Calculated properties

PdNiCuSi in I-4m2 | r2SCAN meta-GGA | ΔHf -0.31 eV per atom
AgIn3Ir2 in P4/mmm | HSE06 hybrid DFT | ΔHf -0.14 eV per atom
ordered PbSe0.25Te0.75 in Pmmm | MACE-MPA-0 (machine-learned potential) | ΔHf -0.45 eV per atom
VW2TiSi8 in P4/mmm | GGA-PBEsol | ΔHf -0.50 eV per atom
Al2As5Ga2In in I-4m2 | BLYP+D3(BJ) (remark: doubtful: it includes the strain energy of another functional's geometry) | ΔHf -0.43 eV per atom
Al4Si in I4/m | RPA@r²SCAN | ΔHf 0.12 eV per atom
WPt2 in I4/mmm | HSE06 hybrid DFT | ΔHf -0.27 eV per atom
Cu2Se3Si in Cc | PET-OMat-S (machine-learned potential) | ΔHf -0.28 eV per atom
AsS2Te in P1 | HSE06+D3(BJ) | ΔHf -0.10 eV per atom
ScZr4 in I4/m | r²SCAN+SOC | ΔHf 0.05 eV per atom
CHf3Si in Cmcm | DFT-LDA (remark: doubtful: it includes the strain energy of another functional's geometry) | ΔHf -0.85 eV per atom
Ag2Al2SSe3 in C2 | DFT-LDA | ΔHf -0.64 eV per atom